1. otherwise H-passivated Si(001)-(2×1) surface, band of the Ge-C stretch of CH3 bonded to Ge (mixed with the motion of the slab's own bonds; one mode per cell) at the reacting site after the step SiH3CH3(g) → SiH3* + CH3* (at the two atoms of one dimer (bare Ge and bare Ge)), simulation cell of 2.4 nm²: PBEsol (remark: the product may have lower forms) harmonic vibrational wavenumber ν̃ 562 1/cm
2. Zn–SiH3O bond cleavage in gas-phase Zn(OSiH3): PBE0-D3(BJ)//ωB97X-D3(BJ) (remark: not checked against measurements) BDE at 0 K 2.00 eV
3. Pca2₁ Hf0.5Zr0.5O2 with 3.12% Sr on cation sites, compensated by vacancies on 1.56% of O sites, stress-free, single Zr16Hf15SrO63 special quasirandom structure, collective polarization reversal through the Pbcm intermediate with oxygen crossing the cation planes: r2SCAN (remark: the same calculation in r2SCAN+rVV10 missed its lab check; real films switch at far lower fields) intrinsic coercive field from the maximum slope of the switching path, forward 17.2 MV/cm, intrinsic coercive field for backward switching, from the steepest slope of the energy path 17.5 MV/cm
4. non-crystalline In-Zn oxide of metal composition In:Zn = 1:1, Zn atom (bonded to 4 O at 1.93 to 2.10 Å), undefected host, quenched structure no. 1: LAK on r²SCAN geometries (remark: such values missed their lab check; a learned potential made the glass) C_Q (e²qQ/h) of ⁶⁷Zn 25.4 MHz
5. CrB-type CaSi [Cmcm]: RPBE (remark: not checked against measurements) areal ballistic conductance for transport normal to the (111) plane 0.310 ×10¹⁵ S/m², average Sharvin conductance per unit area over all plane orientations 0.275 ×10¹⁵ S/m²
6. monoclinic-phase (001) HfO2 on top of a-SiO2, O atom (bonded to 3 Hf at 2.04 to 2.14 Å; 1.8 Å into the monoclinic HfO2 from the interface) in a stack: r²SCAN ΔSCF on HSE06 geometries (remark: atoms' shifts narrowly missed their lab check; one small model of the interface) O 1s core-level shift relative to the mean binding energy inside the monoclinic HfO2 -0.09 eV
7. wurtzite Al0.67Sc0.33N with Mg on 4.17% of the cation sites and O on 4.17% of the anion sites, relaxed lattice parameters and positions (zero stress), one Al30Sc16Mg2N46O2 SQS, no configurational averaging: r²SCAN+rVV10 mean qB(Al) 2.49 e, mean qB(Sc) 1.89 e, mean qB(Mg) 1.70 e, mean qB(N) -2.29 e, mean qB(O) -1.59 e
8. Ge, substitutional oxygen impurity, N↑ − N↓ equivalent to 1 μB at q = -1 and 0 μB at q = -2: r2SCAN (remark: it has rearranged away from the named sites) configuration coordinate displacement ΔQ for the -1/-2 transition 2.65 amu^½ Å, largest shift in atomic position between the relaxed -1 and -2 charge states 0.22 Å
9. α-cristobalite SiO2(101) surface with 4.9 single silanol groups per nm², surface O atom (bonded to H, and to C of the adsorbate; accepting an H bond from O, donating an H bond to O; 0.5 Å above the adsorbate-free surface's top heavy atom) beside reacted CF2 (turned into CHF2O (with OH from the slab, on Si)), adsorbate coverage of 0.61 per nm²: PBEsol ΔSCF on r²SCAN+rVV10 geometries (remark: its lab check passed, but had no case like this; other products may be lower) oxygen 1s ionisation energy referred to the adsorbate-free surface's vacuum level after calibration against a single measured line 539.03 eV, ΔEB(O 1s) relative to the substrate line 1.09 eV
10. polar orthorhombic HfO2 (space group Pca2_1) with 6.25% of the cations replaced by La and 3.12% by Mo, relaxed lattice parameters and positions (zero stress), one Hf29La2MoO64 SQS, no configurational averaging: HSE06 on r²SCAN+rVV10 geometries (remark: not checked against measurements) theoretical energy band gap (counting any defect levels) 3.13 eV
11. a single Mo adatom on Cu(100) with Au in a quarter of its top layer: RPBE (remark: the same calculation in r2SCAN+rVV10 missed its lab check on metal adatoms; the adatom is metastable, as it's lower once it enters or rearranges the surface; the added element's arrangement is assumed) Ead, free-atom reference (negative for exothermic adsorption) -2.127 eV
12. tetragonal (P42/nmc) HfO2 with Y on 6.25% of the cation sites and compensating vacancies on 1.56% of the O sites, with the dopants filling adjacent cation planes in turn, normal to the polar phase's c axis, stress-free, Hf30Y2O63 cell: PBEsol (remark: not checked against measurements; the cell is held, and may deform if free) average high-frequency dielectric constant ε∞ 5.11
13. hydroxylated m-HfO2(-111) with terminal and bridging OH coverages of 2.3 and 2.3 nm⁻², surface O atom (bonded to 3 Hf, and to Si of the adsorbate; 1.3 Å below the adsorbate-free surface's top heavy atom) beside the adsorbed product of the step O-H* + Si(nPr)(OMe)3 → O-Si(nPr)(OMe)2* + MeOH, adsorbate coverage of 0.76 per nm²: r²SCAN ΔSCF on r²SCAN+rVV10 geometries (remark: its lab check passed, but had no case like this; the product may have lower forms) oxygen 1s ionisation energy referred to the adsorbate-free surface's vacuum level after calibration against a single measured line 535.40 eV, ΔEB(O 1s) relative to the substrate line 0.20 eV, O 1s CLS in the initial-state approximation, relative to the substrate peak -0.16 eV, O 1s core-level shift from the substrate line (final-state part only) 0.36 eV
14. amorphous mixed oxide of indium, gallium and zinc in the atomic proportions 2:1:1, Ga atom (bonded to 4 O; 3.75 Å from the defect) at an O vacancy holding two H (charge 0; as two H on metals; the missing O was bonded to 2 In and 2 Zn; nearest metals Zn at 2.0 Å, In at 2.1 Å, In at 2.2 Å, Zn at 2.5 Å and Zn at 3.4 Å): r2SCAN (remark: not checked against measurements; a learned potential made the glass; with the core hole its sign may differ) initial-state gallium 1s core-electron binding energy minus its mean value in the film without defects 0.09 eV, initial-state Ga 1s core-level binding energy shift relative to the same atom in the defect-free structure 0.15 eV
15. cubic diamond (C), substitutional hafnium impurity: HSE06 minimum Hf–C interatomic distance in charge state +1 1.88 Å, distance of the Hf atom from the lattice site, charge +1 0.43 Å, minimum Hf–C interatomic distance in charge state -1 1.90 Å, distance of the Hf atom from the lattice site, charge -1 0.07 Å
16. atomic N on the GaN(0001) surface with its top Ga atoms 75% NH2-capped and 25% NH3-capped, 0.95 adsorbates per nm²: HSE06-D3//r²SCAN+rVV10 (remark: not checked against measurements; the slab has an unscreened polarization field; at best metastable, as a reacted form is lower in r2SCAN+rVV10) E_ads (negative for stable adsorption) -0.08 eV, E(adsorbate/surface) − E(surface) − ½E(N2) 4.83 eV
17. lithium- and phosphorus-codoped wurtzite AlN, with 12.5% and 12.5% of cation sites occupied, respectively, relaxed lattice parameters and positions (zero stress), one Al36Li6P6N48 SQS, no configurational averaging: LDA longitudinal sound velocity v33^D 9.34 km s⁻¹
18. 4H-SiC [P63mc], silver in an interstitial position, N↑ − N↓ equivalent to 1 μB at q = +2 and 0 μB at q = +1, higher-lying local minimum at q = +1: HISS (remark: from an extrapolated curve; such barriers missed their lab check, and real ones can be far lower) classical thermal barrier for hole capture from the 1D configuration-coordinate model, starting charge state +1 0.19 eV
19. amorphous phase of InGaZnO4 (3 K/ps quench), Zn atom (bonded to 4 O; 2.82 Å from the defect) at an O vacancy (charge +2; the missing O was bonded to 2 Ga and 1 Zn; nearest metals Ga at 1.9 Å, Ga at 2.0 Å, Zn at 2.7 Å, Zn at 2.8 Å and Zn at 3.2 Å): LAK on r²SCAN geometries (remark: such values missed their lab check; a learned potential made the glass) C_Q (e²qQ/h) of ⁶⁷Zn 30.5 MHz
20. first intermediate (INT1) in the aqueous reaction of HF with Si(NHSiH3)2(NH2)-NHSiH3 (silicon nitride cluster model, Si-N scission), 3 further explicit waters, etchant at 1 mol/L, associative path; at this point: adduct: ωB97M-V/SMD//B3LYP-D4 WBI(Si–N_leaving) 0.70, intrinsic atomic orbital (IAO) charge on the Si center 1.74 e, IAO charge on the leaving N -1.16 e, Wiberg index of the Si–F bond just formed 0.43
21. baddeleyite-type TiO2, unstressed: r²SCAN+rVV10 (remark: not checked against measurements; the baddeleyite-type cell is probably only metastable; these methods wrongly put other TiO2 phases below rutile; the baddeleyite-type cell's phonons weren't tested) energy difference ΔE relative to the rutile structure 54.9 meV per formula unit
22. AlN(10-10) surface with each top-layer Al capped by one NH2 and each top-layer N by one H, band of the Al-N stretch of NH2 bonded to Al (mixed with the motion of the slab's own bonds; 2 modes per cell) at the reacting site before the step N-H* + HfCl4 → N-HfCl3* + HCl, simulation cell of 0.9 nm²: rev-vdW-DF2 average length of the stretching bonds 1.844 Å
23. rocksalt PbS, tantalum in an interstitial position: r²SCAN+rVV10 minimum Ta–S interatomic distance in charge state +5 2.31 Å
24. TiO2:Sn (rutile, 1 Sn_Ti in 8 f.u.), stress-free, space group C2/m, the ideal rutile cell's axes a ≤ b: r²SCAN+rVV10 (remark: this method missed its lab check; undoped rutile TiO2 comes out much too soft) soft TO mode frequency for E ∥ a 44 1/cm, soft-mode frequency along the b axis 44 1/cm, wavenumber of the soft transverse optical phonon polarised along c 86 1/cm, ratio of the soft-mode dielectric strength to the ionic permittivity along a 0.50, ratio of the soft-mode dielectric strength to the ionic permittivity along b 0.50, relative weight of the soft mode in the phonon part of the permittivity (E ∥ c) 0.57